Calculated properties

We ran ωB97M-V/SMD//B3LYP-D4 on the first transition state in the aqueous cleavage of the Si-Ge bond of SiH(GeH3)2-GeH3 (a cluster model of SiGe) by water (helped by NH3) (3 further explicit waters, etchant at 1 mol/L, direct path with no adduct; at this point: Si-O forms, Si-Ge breaks and H transfer) and found that its Wiberg bond order between the central Si and the leaving Ge is 0.72, its intrinsic atomic orbital (IAO) charge on the Si center is 0.43 e, its charge of the departing Ge atom in the intrinsic atomic orbital basis is 0.00 e and its Wiberg index for the partially formed Si-O bond is 0.33.

We ran ωB97M-V/SMD//B3LYP-D4 on TS1 for Si–Ge bond cleavage in SiF3-Ge(SiH3)3 (SiGe cluster model) by aqueous HF2⁻ (3 further explicit waters, etchant at 1 mol/L, associative path; at this point: Si-F forms) (remark: the vibrations don't confirm a saddle) and found that its Wiberg bond order between the central Si and the leaving Ge is 0.92, its intrinsic atomic orbital (IAO) charge on the Si center is 1.70 e, its charge of the departing Ge atom in the intrinsic atomic orbital basis is -0.35 e and its Wiberg index for the partially formed Si-F bond is 0.15.

When the Si(GeH3)(OH)2-GeH3 SiGe cluster at the second transition state of aqueous H2O2 oxidation of its Si-Ge bond (4 further explicit waters, etchant at 1 mol/L, multistep oxidation; at this point: Ge-O forms, Si-Ge breaks, O-O breaks and 2 H transfers) is calculated with ωB97M-V/SMD//B3LYP-D4, the Wiberg bond order between the central Si and the leaving Ge is 0.63, the intrinsic atomic orbital (IAO) charge on the Si center is 1.29 e and the charge of the departing Ge atom in the intrinsic atomic orbital basis is 0.08 e.

When TS1 for Si–Ge bond cleavage in SiH2(GeH3)-GeH3 (SiGe cluster model) by aqueous OH⁻ (no further explicit waters, etchant at 1 mol/L, associative path; at this point: Si-O forms) is calculated with ωB97M-V/SMD//B3LYP-D4, the Wiberg bond order between the central Si and the leaving Ge is 1, the intrinsic atomic orbital (IAO) charge on the Si center is 0.32 e, the charge of the departing Ge atom in the intrinsic atomic orbital basis is 0.23 e and the Wiberg index for the partially formed Si-O bond is 0.06.

We ran ωB97M-V/SMD//B3LYP-D4 on the second transition state in the aqueous oxidation of the Si-Ge bond of SiF3-Ge(SiH3)3 (a cluster model of SiGe) by peracetic acid (3 further explicit waters, etchant at 1 mol/L, multistep oxidation; at this point: Si-O forms) and found that its Wiberg bond order between the central Si and the leaving Ge is 0.83, its intrinsic atomic orbital (IAO) charge on the Si center is 1.66 e, its charge of the departing Ge atom in the intrinsic atomic orbital basis is -0.36 e and its Wiberg index for the partially formed Si-O bond is 0.17.

We ran ωB97M-V/SMD//B3LYP-D4 on TS1 for Si–Ge bond cleavage in Si(GeH3)(OH)2-GeH3 (SiGe cluster model) by aqueous OH⁻ (6 further explicit waters, etchant at 1 mol/L, associative path; at this point: Si-O forms and H transfer) and found that its Wiberg bond order between the central Si and the leaving Ge is 0.91, its intrinsic atomic orbital (IAO) charge on the Si center is 1.15 e, its charge of the departing Ge atom in the intrinsic atomic orbital basis is 0.16 e and its Wiberg index for the partially formed Si-O bond is 0.10.

When the Si(OH)3-GeH3 SiGe cluster at the second transition state of aqueous H2SO5 oxidation of its Si-Ge bond (3 further explicit waters, etchant at 1 mol/L, its parts already together, multistep oxidation; at this point: Ge-O forms, Si-Ge breaks, O-O breaks and 2 H transfers) is calculated with ωB97M-V/SMD//B3LYP-D4, the Wiberg bond order between the central Si and the leaving Ge is 0.69, the intrinsic atomic orbital (IAO) charge on the Si center is 1.61 e and the charge of the departing Ge atom in the intrinsic atomic orbital basis is 0.18 e.

We ran ωB97M-V/SMD//B3LYP-D4 on the first transition state in the aqueous oxidation of the Si-Ge bond of SiH(GeH3)(OH)-GeH3 (a cluster model of SiGe) by peracetic acid with HF (3 further explicit waters, etchant at 1 mol/L, its parts already together, multistep oxidation; at this point: Si-O forms and H transfer) and found that its Wiberg bond order between the central Si and the leaving Ge is 0.93, its intrinsic atomic orbital (IAO) charge on the Si center is 0.79 e, its charge of the departing Ge atom in the intrinsic atomic orbital basis is 0.18 e and its Wiberg index for the partially formed Si-O bond is 0.23.